First-principles data

Formula; Space group; System; Theory; Remark; Quadrupole coupling eQVzz/h of ⁶³Cu [MHz]
monoclinic HfO2; No. 14; Al_Hf-Cu_i pair, charge -1, spin 1/2, about C1 symmetry, nucleus: Cu with 2 O at 1.92 to 1.95 Å, 1 Al at 2.53 Å and 3 Hf at 2.60 to 2.84 Å, part of the defect and with the most spin; r2SCAN on HSE06 geometries; "not checked against measurements; this charge is never the stable one"; -44.5